DFT results

At the r2SCAN level, Sn2Ge3Se2Te2S (space group Cm) (remark: doubtful: the cell and its end members may not have kept one structure) shows an energy of mixing from Sn2Ge3Se2Te3 and Sn2Ge3Se2S3 in the Cm structure of 21.43 meV/atom.